Calculated properties

Compound & System & Theory & Remark & Wave number (harmonic) [cm^-1] \\
\hline
α-cristobalite SiO$_2$(101) surface with 4.9 single silanol groups per nm² & band of the bend of OH bonded to Si (mixed with the Si-O stretch of OH bonded to Si; motion of the slab's own bonds; one mode per cell) at the reacting site before the step O-H* + BCl3 → O-BCl2* + HCl, 1.6 nm² per periodic cell & rev-vdW-DF2 & such values missed their lab check in r2SCAN+rVV10 & 976 \\